[DFT (r2SCAN)] intermetallic LiSc2Pt (Fm-3m, #225): a-axis lattice constant = 6.587 Å
[DFT (PBE)] hafnium ditelluride (P-3m1, #164), titanium replacing hafnium, substituted fraction x = 1/9 (remark: doubtful: it includes the strain energy of another functional's geometry): substitution energy E_sub = 0.43 eV